Crystal & Case & Functional & Remark & Average Cl–Ga ICOHP of added Cl atoms bonded to 1 Ga and 1 In [eV] & Mean ICOBI(Cl–Ga) bond order, added Cl bonded to 1 Ga and 1 In & Cl–In ICOHP averaged over added Cl coordinated to 1 Ga and 1 In [eV] & Mean ICOBI(Cl–In) bond order, added Cl bonded to 1 Ga and 1 In \\
\hline
Cl-adsorbed In0.5Ga0.5As(110) (θ = 1.4 Cl/nm², initially adsorbate-free surface) & 1.46 nm² supercell & r²SCAN+rVV10 & a rebuilt layer, which a real surface needn't reach; from a provisional projection; the alloy is an ordered stand-in & -4.19 & 0.57 & -2.23 & 0.34 \\